Calculated properties

- Cs2KLa3TeSe5 [Cm]: r2SCAN Te–neighbour distance averaged over the 3 closest atoms 3.257 Å, Se–neighbour distance averaged over the 3 closest atoms 3.045 Å